First-principles data

Calculations on Hf on Si's site near the interface of orthorhombic Hf0.5Zr0.5O2(100) on amorphous SiO2 (1.2 Å into the amorphous SiO2 from interface 2, at a site bonded to 4 O) with HSE06 (remark: one site in one model; its rebonding leaves an atom further out short of a bond; involves a charge at which the stack's own anions bond to each other; this method missed its lab check) yield a position of the +2/0 level above the valence-band top of orthorhombic Hf₀.₅Zr₀.₅O₂ of 1.14 eV, a (+2/0) transition level below the conduction band minimum of orthorhombic Hf₀.₅Zr₀.₅O₂ of 4.43 eV, a (+2/0) charge transition level above the VBM of amorphous SiO₂ of 1.62 eV and a trap depth below the conduction band of amorphous SiO₂, +2/0 transition of 5.85 eV.